CsRbKAt3 (C2/m) | PET-MAD-S 1.6 (machine-learned potential) | G$_{VRH}$: 2.71 GPa | VRH Young's modulus: 7.25 GPa | highest Γ-point phonon frequency of the simulation cell: 103.9 cm^-1 | enthalpy of mixing ΔH$_{mix}$ from the P$\bar{3}$m1 end members CsK$_{2}$At$_{3}$ and CsRb$_{2}$At$_{3}$: 1.208 meV atom⁻¹ | Hill-averaged Poisson ratio: 0.336 | aggregate compressional wave velocity V$_{P}$: 1.593 km/s